Crystal  Case  Theory  Remark  Result
bare TiN(100) surface  bis(1-dimethylamino-2-propoxo)copper adsorbed, 1.78 nm² of surface per supercell  r²SCAN+rVV10  the adsorbed molecule has a nearly broken bond  d_min(O_molecule–Ti_surface) 1.96 Å; d_min(Cu_molecule–N_surface) 1.90 Å; d_min(N_molecule–Ti_surface) 2.45 Å; relative lengthening of the molecule's most elongated Cu-N bond upon adsorption 134 %; net Bader charge on the adsorbed molecule -0.70 e
bare C54-TiSi2(001)  H2O adsorbed on a full inhibitor layer of bis(dimethylamino)dimethylsilane (bound by SiMe2(NMe2)2 → SiC4H12N* + C2H6N*; 1.3 per nm²), 1.57 nm² cell  r²SCAN+rVV10  the slab has a lower form  d_min(O_molecule–Ti_surface) 2.21 Å